First-principles data

tetragonal Au2SrO4 (space group I4_1/a)
functional: r2SCAN meta-GGA
optical permittivity ε_opt: 5.84
lattice contribution to the static dielectric constant: 3.72
refraction index: 2.42
optical birefringence: 0.350
reflectance R (hν < Eg): 0.172
electronic polarizability αe: 14.5 Å³ per formula unit

monoclinic AlLaTe3 (space group C2/m), temperature: 300 K
functional: r2SCAN+rVV10
lattice heat conductivity: 1.6 W/(m K)
κL (isotopically pure): 1.6 W/(m K)
lattice thermal conductivity at a grain size of 100 nm: 1.1 W/(m K)
lattice component of thermal diffusivity: 1.3 mm²/s
ρc_v: 1.20 MJ/(m³ K)
specific-heat-weighted anharmonic phonon linewidth in percent of frequency: 2.1

tetragonal PtBa5Se4 (space group I4/mmm), free carriers (electrons)
functional: HSE06 with spin–orbit coupling
Seebeck coefficient (1e+18 cm⁻³ doping, 300 K): -464 uV/K
Seebeck coefficient (1e+19 cm⁻³ doping, 300 K): -266 uV/K
Seebeck coefficient (1e+20 cm⁻³ doping, 300 K): -80 uV/K

tetragonal Ni4Zr2HfSb4 (space group I-42m)
functional: r2SCAN meta-GGA
specific heat at constant volume at 298 K: 0.238 J/(g K)